First-principles data

PET-OMAD-S (machine-learned potential) gives TaWN2 (space group P3m1) (-0.8% biaxial strain in the (0001) plane) a volume of 12.1 Å³ per atom. DFT-PBE gives GeHgMn2Ni4 (space group R-3m) a density of 9.769 g/cm³, a mean distance to the nearest neighbour of 2.471 Å, a lattice constant a of 4.185 Å, a lattice constant c of 20.77 Å and a mean distance from the Ni site to its first shell of neighbours of 2.691 Å. RPBE predicts that SiGa (space group F-43m) has a computed band gap of 0.00 eV. DFT-PBEsol predicts that CuAu-ordered Al0.5Ga0.5N (under biaxial strain of -2% in the (001) plane) (remark: without LO-TO splitting) has a highest zone-center phonon frequency of 713 cm⁻¹.